{"compound": "CN* → C* + N* on the Al-terminated (10-11) surface of Ni2Al3", "method": "RPBE//rev-vdW-DF2", "remark": "not checked against measurements", "reaction energy (each species adsorbed separately) [eV]": -1.80}
{"compound": "amorphous SiO2 with a surface OH density of 4.1 nm⁻²", "system": "reaction O-H* + O-Ga(OH)2* → (O)2Ga(OH)* + H2O (condensation; following O-H* + GaMe3 → O-GaMe2* + CH4 and then O-GaMe2* + H2O → O-GaMe(OH)* + CH4 and then O-GaMe(OH)* + H2O → O-Ga(OH)2* + CH4; the grafted Ga is bonded to one O and one OH of the surface), computational cell spanning 1.45 nm^2", "method": "HSE06-D3(BJ)//r2SCAN+rVV10", "remark": "not checked against measurements; one patch of a glass that a learned potential made", "reaction energy (to the separated products) [eV]": 0.70, "reaction energy (to the adsorbed products, before desorption) [eV]": -0.35, "desorption energy of the gaseous product [eV]": 1.06}
{"compound": "non-crystalline sp² BN", "system": "reaction B-N + H2S → B-SH + H-N of one molecule with one B-N bond, average of 3 typical bonds", "method": "r2SCAN+rVV10", "remark": "this method missed its lab check on reaction energies; the glass is a bond-switching model; at some sites the attacked bond doesn't fully break", "reaction energy (from the free gas and the empty glass, negative if favourable) [eV]": 0.67}
{"compound": "amorphous Si30B8O72 (borosilicate glass, 4 B : 15 Si)", "system": "reaction Si-O + NH3 → Si-NH2 + H-O of one molecule with one Si-O bond, scission of a representative 1.61 Å bond, with 4 O around the attacked silicon and 2 Si subtending 153° at the leaving oxygen", "method": "r2SCAN on r2SCAN+rVV10 geometries", "remark": "the same calculation in r2SCAN+rVV10 missed its lab check on reaction energies; the glass is a bond-switching model", "reaction energy (from the free gas and the empty glass, negative if favourable) [eV]": 1.08}
{"compound": "step in which adsorbed cyclo[CH(SiI2)CHCHCHCH] gives up I to the Si-terminated ZrSi2(021) surface (axes c < a < b), leaving cyclo[CH(SiI)CHCHCHCH]*", "method": "r2SCAN+rVV10//rev-vdW-DF2", "remark": "not checked against measurements", "reaction energy (each species adsorbed separately) [eV]": -1.19}
{"compound": "reaction Ir(MeCp)* → Ir* + (MeCp)* on Ir(100)", "method": "RPBE//rev-vdW-DF2", "remark": "this method puts whole depositions too far uphill", "reaction energy (each species adsorbed separately) [eV]": 0.58}
{"compound": "otherwise H-saturated Ge(111)", "system": "reaction CH3* + H* → CH4(g) (recombinative desorption) at two neighbouring top atoms (Ge-CH3 and Sn-H), 1.25 nm² simulation cell", "method": "HSE06-D3(BJ)//r2SCAN+rVV10", "remark": "not checked against measurements", "reaction energy (to the separated products) [eV]": 0.95, "reaction energy (to the adsorbed products, before desorption) [eV]": 0.72, "desorption energy of the gaseous product [eV]": 0.23}
{"compound": "CF2C(O)CC(CF)O(ads) → CC(O)CC(CF2)O(ads) + F(ads) on Al/Cu-terminated η2-CuAl(001) in the b < c < a axis setting", "method": "rev-vdW-DF2", "remark": "not checked against measurements", "reaction energy (each species adsorbed separately) [eV]": -2.36}
{"compound": "reaction HfH(cyclo[CCHCHCHCH])* → Hf(cyclo[CCHCHCHCH])* + H* on Hf/N-terminated HfN(100)", "method": "rev-vdW-DF2", "remark": "this method puts whole depositions too far uphill", "reaction energy (each species adsorbed separately) [eV]": 0.98}
{"compound": "the reaction Rh(CH2CHCHCH2)(Cp)* → Rh(Cp)* + CH2CHCHCH2* on Rh(100)", "method": "r2SCAN+rVV10//rev-vdW-DF2", "remark": "this method puts whole depositions too far uphill; an adsorbate's ring lies on the surface, and has nearly left its metal", "reaction energy (each species adsorbed separately) [eV]": -0.36}
{"compound": "the reaction SiH2I2* → SiHI2* + H* on Co/Si-terminated CoSi(100) precovered with 8.5 Cl per nm²", "system": "1.17 nm² cell", "method": "r2SCAN+rVV10//rev-vdW-DF2", "remark": "not checked against measurements; the surface itself rearranges; it may split as it lands; the layer rearranges into a higher form than its reference, and a lower one may exist; the slab's lower magnetic state isn't used", "reaction energy (each species adsorbed separately) [eV]": 1.10}
{"compound": "slab of Ge(110) whose top-layer atoms are each capped with one F", "system": "etch step (*Ge)GeF3 + *Ge-F → *Ge + *Ge + GeF4(g) (GeF4 leaving, with a neighbour's F; once the site has reacted with 2 F2), lateral cell size: 1.36 nm²", "method": "r2SCAN+rVV10", "remark": "this method missed its lab check on desorption; may include the relief of strain in an etched pit; other bonds change too", "reaction energy (to the separated products) [eV]": 0.99}
{"compound": "dissociation of adsorbed Si3H8 into adsorbed SiH3SiH2SiH2 and adsorbed H on Si-terminated MnP-type RhSi(011) (axes b < a < c) precovered with 12.6 Si atoms/nm²", "system": "periodic surface cell of 1.58 square nanometres", "method": "r2SCAN+rVV10//rev-vdW-DF2", "remark": "not checked against measurements; the search may have missed a lower arrangement of the layer", "reaction energy (each species adsorbed separately) [eV]": -0.97}
{"compound": "hydrogenated amorphous silicon carbide (SiC:H) with 42% H (modelled as Si40C44H60)", "system": "reaction Si-H + HBr → Si-Br + H2 of one molecule with one Si-H bond, at one 1.49 Å bond picked for a low product, with the attacked Si bonded to 1 H and 3 C, and the leaving H to 1 Si", "method": "PBE0-D3(BJ) on r2SCAN+rVV10 geometries", "remark": "the same calculation in r2SCAN+rVV10 missed its lab check on reaction energies; the glass is a bond-switching model", "reaction energy (from the free gas and the empty glass, with the by-product removed to the gas, negative if favourable) [eV]": -1.11}
{"compound": "fluorinated rutile TiO2(110), with 5.2 terminal F and 5.2 bridging F per nm²", "system": "etch step *TiF + *O + HF(g) + H2O(g) → *TiF-F + *O-H + H2O(g) (HF splitting its H-F bond over TiF and O, with H2O as the proton's relay), 1.15 nm² cell", "method": "ωB97M-V//r2SCAN+rVV10", "remark": "not checked against measurements; sensitive to the slab's thickness; the product is barely a minimum; the surface is metastable, as it has a lower form", "reaction energy (from the separated reactants to the adsorbed products, before desorption) [eV]": 0.17}
{"compound": "SrTiO3 glass", "system": "reaction Sr-O + H2 → Sr-H + H-O of one molecule with one Sr-O bond, lowest among the bonds of this kind examined", "method": "rev-vdW-DF2 on r2SCAN+rVV10 geometries", "remark": "the same calculation in r2SCAN+rVV10 missed its lab check on reaction energies; a learned potential made the glass; the search is unsure in glasses with a metal; reducing the cations instead may be far more favourable; the attacked bond doesn't fully break", "reaction energy (from the free gas and the empty glass, negative if favourable) [eV]": 0.22}
{"compound": "hydroxylated α-Al2O3(0001), with 15.3 bridging OH per nm²", "system": "reaction O-AlMe(OiPr)* + H2O → O-Al(OH)(OiPr)* + CH4 (co-reactant's ligand exchange; following O-H* + AlMe2(OiPr) → O-AlMe(OiPr)* + CH4; the grafted Al is bonded to one O and one OH of the surface), 1.37 nm² cell", "method": "RPBE//r2SCAN+rVV10", "remark": "not checked against measurements", "reaction energy (from the separated reactants to the separated products, at the best site found) [eV]": -1.45}
{"compound": "4H-SiC(000-1), with one H on each top C atom", "system": "etch step (*Si)3CH + NF2(g) → (*Si)3C• + NHF2(g) (NF2• taking H), 0.98 nm² cell", "method": "HSE06-D3(BJ)//r2SCAN+rVV10 with a ωB97M-V cluster correction", "remark": "not checked against measurements; on the hexagonally stacked one of this polytype's two terraces; the product is barely a minimum", "reaction energy (from the separated reactants to the adsorbed products, before desorption) [eV]": 0.74, "desorption energy of the gaseous product [eV]": 0.37}
{"compound": "otherwise H-saturated Si(110)", "system": "reaction F* + H* → HF(g) (recombinative desorption) at two top atoms that face each other across a trough (Si-F and Si-H), 1.25 nm² simulation cell", "method": "r2SCAN+rVV10", "remark": "not checked against measurements", "reaction energy (to the separated products) [eV]": 3.31, "reaction energy (to the adsorbed products, before desorption) [eV]": 3.24, "desorption energy of the gaseous product [eV]": 0.07}
{"compound": "GaF3(01-12) at its fivefold site", "system": "ligand transfer F* + AlCl(CH3)2 → Cl* + AlF(CH3)2, which hands Cl to a top Ga atom (originally bonded to 5 F), 2.01 nm² cell", "method": "r2SCAN+rVV10", "remark": "not checked against measurements; the ligand ends on another atom", "reaction energy (from the most strongly bound state found to the separated products) [eV]": 2.67}
{"compound": "amorphous HfO2 with a surface OH density of 6.7 nm⁻²", "system": "reaction O-H* + Si2Cl6 → O-Si(SiCl3)Cl2* + HCl (first ligand exchange; SiCl3 = trichlorosilyl), computational cell spanning 1.19 nm^2", "method": "HSE06-D3(BJ)//r2SCAN+rVV10", "remark": "not checked against measurements; one patch of a glass that a learned potential made; other bonds change too", "reaction energy (from the separated reactants to the separated products) [eV]": -1.17, "reaction energy (from the separated reactants to the adsorbed products, before desorption) [eV]": -1.35, "desorption energy of the gaseous product [eV]": 0.18}
{"compound": "fluorinated bixbyite Y2O3(111), with 9.3 F per nm²", "system": "etch step *YF3 + *O + HF(g) + HF(g) → *YF3-F + *O-H + HF(g) (HF splitting its H-F bond over YF3 and O, with a second HF as the proton's relay), lateral cell size: 1.94 nm²", "method": "rev-vdW-DF2//r2SCAN+rVV10", "remark": "not checked against measurements; an adsorbed atom ends beneath the surface; the surface has many forms, and lower ones may exist", "reaction energy (from the separated reactants to the separated products, at the best site found) [eV]": -0.56}
{"compound": "AlH(CH3)Cl* → AlHCl* + CH3* on Al-terminated NiAl(100)", "method": "rev-vdW-DF2", "remark": "this method puts whole depositions too far uphill", "reaction energy (each species adsorbed separately) [eV]": -0.16}
{"compound": "Br transfer from adsorbed MoO2Br to the Mo/Si-terminated tetragonal MoSi2(110) surface to give MoO2* and Br*", "method": "RPBE//rev-vdW-DF2", "remark": "this method puts whole depositions too far uphill", "reaction energy (each species adsorbed separately) [eV]": 0.04}